Simulation summary

formula, symmetry, case, functional, remark, result
GeSi5, P2/c, "Va_Si⁰ (site 2 of 3), cell size N_atoms = 48", r2SCAN, -, average outward displacement of the defect's nearest neighbors -0.292 Å; maximum displacement of a host atom from its unrelaxed position 0.424 Å
C2N2H5Cl, Cmc2_1, -, rSCAN, -, calculated E_gap 5.49 eV
SnSO5, C2/c, -, MACE-MPA-0 (machine-learned potential), -, atomic volume 13.9 Å^3/atom
PtNiCuRu, Imm2, -, PBEsol, -, atomic volume 12.7 Å^3/atom
Ag3Pt2, I4/mmm, -, mBEEF, -, calculated E_gap 0.00 eV
InPd9Nb2, P4/mmm, "Pt_Pd (site 4 of 4), 1 out of 18", r2SCAN, -, a-axis length 3.957 Å; c-axis length 11.95 Å; average nearest-neighbor distance at the 12-coordinate dopant site 2.809 Å; per-atom volume change ΔV/V0 0.146 %
YLaS2, R-3m, -, PBEsol, -, density of states within about 0.2 eV of the Fermi energy 0.500 states/eV per atom; ⟨vF⟩ 6.494 10⁵ m/s
Cd3ZnSn2O8, Imm2, "neutral Cd-on-Sn antisite, 28-atom cell, from the pure elements", r²SCAN+D3(BJ)-ATM, -, formation energy 4.86 eV
SrMnSb2, P4/nmm, -, HSEsol, not the ground state, calculated E_gap 0.00 eV
CaGeO3 wollastonite, P-1, "Au_Ge (site 2 of 3), 1 out of 6", BEEF-vdW, -, total spin magnetic moment of the cell 1 Bohr magnetons; largest local magnetic moment (spin contribution) 0.396 Bohr magnetons
MgCd3Zn2Te5Se, Cm, -, WC, doubtful: it includes the strain energy of another functional's geometry, ΔH_mix relative to MgCd3Zn2Se6 (Cm) and MgCd3Zn2Te6 (Cm) 19.11 meV/atom
Ti2ZrN3, P-3m1, "Mn_Ti (site 1 of 2), dopant: Mn, 25%", optB86b-vdW, -, density of states within about 0.4 eV of the Fermi energy 0.497 states/eV per atom; spin polarisation near the Fermi level -25.15 %; total spin magnetic moment of the cell 1.266 Bohr magnetons; largest local magnetic moment (spin contribution) 1.397 Bohr magnetons